Compound  System  Functional  Remark  Mean ICOHP of the intact back bonds to Ge, Si before the modification (surface Ge bonded to 1 I of the added atoms) [eV]  Mean ICOHP of the intact back bonds to Ge, Si after the modification (surface Ge bonded to 1 I of the added atoms) [eV]
Si₀.₅Ge₀.₅(100)-(2×1) with one H per dimer atom, after substituting I for 0.8 H per nm²  1.23 nm² supercell  r2SCAN+rVV10  from a provisional projection; one random arrangement of the alloy  -5.11  -5.06